Computed values

At the DFT-PBEsol level, the (110) Ti₃CuZn₂ surface (#123) (film thickness 5.9 Å) shows a work function of 3.92 eV. According to DFT (r2SCAN), the (110) Bi₃Te₂Se₂ surface (#12) (film thickness 12.5 Å) has a surface energy per unit area of 0.27 J/m2. According to WC, AuZn (#198) has a DOS within ~0.4 eV of EF of 0.237 states/eV per atom. At the WC level, Ca3ScCu4 (P4/mmm) shows a computed band gap of 0.00 eV. According to DFT-PBEsol, the (110) Ti₈Ta surface (#139) (film thickness 18.4 Å) has a work function of 4.28 eV. According to DFT (r2SCAN), a neutral Ga vacancy (next to 1 N) in Ga2NAs (Cm) (32-atom cell) has a DOS within ~0.4 eV of EF of 0.140 states/eV per atom. At the DFT (LDA) level, the (010) Co₂SnGe surface (#14) (film thickness 9.4 Å) shows a work function of 4.59 eV. At the DFT (r2SCAN) level, a neutral aluminum-on-phosphorus antisite in SrAl₂P₂ (#194) (40-site supercell) (remark: doubtful: the moment doesn't fit the electron count, so bands are partly filled on this k-mesh) shows a M_tot per cell of 1.783 μB and a largest on-site spin moment of 0.162 μB. According to rMS-RPBEl, Mn substituting for Ti in L12 TiIr3 (Pm-3m) (1 in 8) (remark: doubtful) has a substitution energy of 2.42 eV. At the HSE06+D3(BJ) level, a germanium-for-bismuth substitution (site 3 of 4) in ScBi₄SbTe₉ (#8) (substitution level 1/12) shows a substitution energy of 0.79 eV. According to DFT (r2SCAN), SrAu₂Ga₂ (#129) has a DOS within ~0.4 eV of EF of 0.421 states/eV per atom. At the MACE-MPA-0 (machine-learned potential) level, the (110) CoNi₄ surface (#87) (film thickness 3.9 Å) shows a surface energy per unit area of 2.50 J/m2. At the DFT (r2SCAN) level, the neutral oxygen vacancy (site 1 of 4) in NiAsO₂ (#1) (32-site supercell) (remark: not the ground state) shows an average outward breathing displacement of the defect's nearest neighbours of 0.016 angstrom and a maximum host-atom displacement of 0.326 angstrom. At the BEEF-vdW level, Sr4Zn (I4/m) shows a DOS within ~0.2 eV of EF of 1.239 states/eV per atom. At the DFT (r2SCAN) level, a neutral copper-on-aluminum antisite (next to 12 Al) in CuAl₇ (#1) (32-atom cell, Al-rich growth conditions) shows a defect formation energy of -0.06 eV. According to SG4, BaPbRu2O6 (P3m1) has a DOS within ~0.4 eV of EF of 0.576 states/eV per atom. At the DFT-PBEsol level, a neutral Ca interstitial in CaPdRhGe2 (I-4m2) (25-atom cell, from the pure elements) shows a defect formation energy of 3.74 eV. According to hybrid DFT (HSE06), a neutral Pt-on-Te antisite in Pt2BiTe3 (P-3m1) (36-atom cell, from the pure elements) (remark: doubtful: it includes the strain energy of another functional's geometry) has a defect formation energy of 1.27 eV. According to DFT-PBEsol, a cobalt-for-manganese substitution in Mn₂Fe₄PdNi₅ (#10) (substitution level 1/4) has a lattice constant a of 5.030 angstrom, a unit cell dimension b of 3.562 angstrom, a length of lattice vector c of 7.950 angstrom, a ⟨dNN⟩ (dopant site, 12-fold coordination) of 2.509 angstrom and a volumetric strain based on volume per atom of 0.401 %. According to SevenNet-l3i5 (machine-learned potential), the (001) LiUN₂ surface (#141) (film thickness 11.0 Å) has a surface energy per unit area of 0.64 J/m2. According to hybrid DFT (HSE06), a (010) film of La₃Au₂As₄ (slab thickness of about 8 Å, surface indexed in the ordered cell) (remark: doubtful: this k-mesh is coarse for a metal) has a work function of 3.99 eV. According to r²SCAN+D3(BJ)-ATM+SOC, a cadmium-for-indium substitution (site 1 of 2) in Pd₁₂CuIn₃ (#123) (substitution level 1/6) has a substitution energy of 0.83 eV. At the DFT-PBEsol level, the (010) Y₆SbTe₃S₂ surface (#12) (film thickness 6.2 Å) shows a work function of 2.78 eV. At the DFT (r2SCAN) level, a neutral N vacancy in Ga3BNP3 (Amm2) (48-atom cell) shows a computed largest energy gap near the Fermi level of 0.413 eV and a computed gap between the highest occupied and lowest unoccupied levels of 0.000 eV. At the r²SCAN+D3(BJ) level, a neutral sulfur-on-tin antisite in Sn₃PtS₈ (#166) (24-atom supercell, referenced to the pure elements) shows a defect formation energy of 3.37 eV. At the DFT (r2SCAN) level, the (110) MnP-type PtGe surface (#62) (film thickness 4.7 Å) shows a surface energy per unit area of 1.20 J/m2. At the optB86b-vdW level, Ti₂Pt₂S₃Se₅ (#6) shows a DOS within ~0.4 eV of EF of 0.278 states/eV per atom. According to DFT-PBEsol, the (100) W₂Al₅ surface (#127) (film thickness 13.7 Å) (remark: doubtful) has a DOS within ~0.2 eV of EF of 0.553 states/eV per atom. According to hybrid DFT (HSE06), a (100) film of CaAu2Si2 (about 11 Å thick) has a DOS within ~0.2 eV of EF of 0.322 states/eV per atom. At the DFT-PBEsol level, the (100) marcasite-type OsTe₂ surface (film thickness 21.1 Å) shows a surface energy per unit area of 1.78 J/m2. At the DFT (r2SCAN) level, a copper-for-silver substitution in Zr₂AgIn (#123) (substitution level 1/8) shows a lattice constant a of 3.140 angstrom, a length of lattice vector c of 8.382 angstrom, a ⟨dNN⟩ (dopant site, 12-fold coordination) of 3.016 angstrom and a volumetric strain based on volume per atom of -0.742 %. At the DFT-PBEsol level, a platinum-for-palladium substitution (13-fold site) in La₂Rh₂Pd₄B (#123) (substitution level 1/16) (remark: doubtful) shows a DOS within ~0.4 eV of EF of 0.229 states/eV per atom.